| formula | space group | case | expt. | theory | result |
|---|---|---|---|---|---|
| PtNi7 | C2/m | - | - | PBEsol | unit-cell parameter a 8.672 angstrom; b-axis lattice constant 5.008 angstrom; lattice constant c 4.327 angstrom; lattice angle β of the conventional cell 109.6 deg |
| NiO (nickelous oxide) | R-3m | - | a = 4.18 Å (NaCl type, rhombohedrally distorted) | PBEsol | unit-cell parameter a 2.925 angstrom; lattice constant c 7.075 angstrom |
| lead cadmium telluride PbCdTe2 | R3m | indium atom occupying a cadmium lattice site, sublattice concentration 1/7 | - | r²SCAN+D3(BJ) | unit-cell parameter a 4.529 angstrom; lattice constant c 25.67 angstrom; ⟨d_NN⟩ (dopant site, 4-fold coordination) 2.878 angstrom; atomic volume change ΔΩ/Ω_0 -0.745 % |
| indium gallium aluminum nitride InGaAlN3 | Cm | cadmium atom occupying an indium lattice site (site 2 of 2), sublattice concentration 1/6 | - | PBE | unit-cell parameter a 12.29 angstrom; b-axis lattice constant 3.265 angstrom; lattice constant c 7.841 angstrom; ⟨d_NN⟩ (dopant site, 4-fold coordination) 2.242 angstrom; atomic volume change ΔΩ/Ω_0 0.165 % |
| Ag-Zn compound Ag5Zn8 | I-43m | magnesium atom occupying a zinc lattice site (12-fold site), sublattice concentration 1/16 | - | PBEsol | unit-cell parameter a 9.260 angstrom; ⟨d_NN⟩ (dopant site, 12-fold coordination) 2.849 angstrom; atomic volume change ΔΩ/Ω_0 1.077 % |
| Cd6 S1 Se5 | Cm | - | - | PBE | unit-cell parameter a 16.10 angstrom; b-axis lattice constant 4.355 angstrom; lattice constant c 10.37 angstrom |
| HfTiO4 (hafnium titanate) | Pc | - | HfTiO4 (Pbcn): density = 7.21 g/cm³ | PBEsol | unit-cell parameter a 4.841 angstrom; b-axis lattice constant 5.268 angstrom; lattice constant c 4.976 angstrom; theoretical density 7.631 g/cm^3; mean nearest-neighbour (NN) spacing 1.917 angstrom; lattice angle β of the conventional cell 95.20 deg |
| lanthanum indium carbide La3InC | Pm-3m | sulfur atom occupying a carbon lattice site, x_S = 12.5% | - | PBEsol | unit-cell parameter a 5.206 angstrom; ⟨d_NN⟩ (dopant site, 6-fold coordination) 2.755 angstrom; atomic volume change ΔΩ/Ω_0 2.389 % |
| Ge4 S1 Sn1 Te4 | R3m | - | - | PBE | unit-cell parameter a 4.208 angstrom; lattice constant c 54.28 angstrom; theoretical density 5.696 g/cm^3; mean nearest-neighbour (NN) spacing 2.827 angstrom; separation of the closest pair of atoms 2.750 angstrom |
| Ni-Cu compound NiCu | P-6m2 | - | - | PBEsol | unit-cell parameter a 2.468 angstrom; lattice constant c 4.096 angstrom |
| Li-Mg-Ag compound LiMg3Ag4 | Im-3m | - | - | PBE | unit-cell parameter a 6.606 angstrom |
| SnPtSe4 | P2/m | As substituting for Se (next to 1 Pt and 2 Sn), 1 in 16 | - | rev-vdW-DF2 | unit-cell parameter a 5.294 angstrom; b-axis lattice constant 3.862 angstrom; lattice constant c 6.678 angstrom; ⟨d_NN⟩ (dopant site, 3-fold coordination) 2.662 angstrom; atomic volume change ΔΩ/Ω_0 -2.457 % |